monoclinic ordered In0.5GaAl0.5O3 (space group Cm), neutral In-on-Ga antisite defect (4-fold site), 30-atom cell by HSE06@PBE -> theoretical largest gap near EF 3.661 eV, theoretical HOMO-LUMO gap 3.661 eV
monoclinic WMo2S6 (space group Cm) by PBE+D3(BJ) -> unit-cell parameter a 15.06 Å, unit-cell edge length b 3.154 Å, unit-cell edge length c 7.019 Å, volumetric mass density 6.083 g/cm³, mean NN distance 2.400 Å, β (conventional cell) 111.5 °
tetragonal ordered Hf0.25Zr0.5Ti0.25O2 (space group I-4), neutral Ti vacancy, 48-atom cell by RPBE -> total magnetic moment per cell 4 Bohr magnetons, maximum spin magnetic moment on a single atom 0.760 Bohr magnetons
monoclinic Fe4Ni3PdB8 (space group Cm) by r2SCAN (remark: doubtful) -> density of states N(E) averaged over approximately EF ± 0.4 eV 0.357 states/eV per atom
monoclinic YScAl4N6 (space group Cm) by TPSS -> CBM effective mass 0.74 m_e
SnSiO4 (space group P2), neutral O vacancy (site 4 of 6), 36-atom cell, from the pure elements by MACE-MPA-0+D3(BJ) (machine-learned potential) -> E_form 2.72 eV
A15 Mo3Si (space group Pm-3n), W substituting for Mo, 4.17% W by PBEsol -> density of states N(E) averaged over approximately EF ± 0.4 eV 0.482 states/eV per atom
cubic boron nitride (space group Fm-3m) by MACE-MPA-0 (machine-learned potential) -> maximum zone-centre vibrational frequency of the computational cell 873.5 cm⁻¹
rhombohedral gallium phosphide (0001) (space group R-3m), 12.9 Å film by PET-MAD-S 1.6 (machine-learned potential) -> surface energy per unit area 1.55 J m-2 [expt.: GaP (zinc-blende, F-43m): surface energy 1.9 J/m² ((110) face)]
ZrTi3O8 (space group Immm) by PBEsol -> atomic volume 10.9 Å³ per atom
Ir2PtNiSi4 (space group Pm), neutral Si vacancy (site 3 of 4), 32-atom cell, from the pure elements by vdW-DF-C09 (remark: doubtful: it includes the strain energy of another functional's geometry) -> E_form 3.34 eV
orthorhombic CsKNaScF6 (space group Pmmm) by PBE -> volumetric mass density 3.407 g/cm³, mean NN distance 2.259 Å, unit-cell parameter a 4.309 Å, unit-cell edge length b 6.169 Å, unit-cell edge length c 6.489 Å, K–neighbour distance averaged over the 12 closest atoms 3.087 Å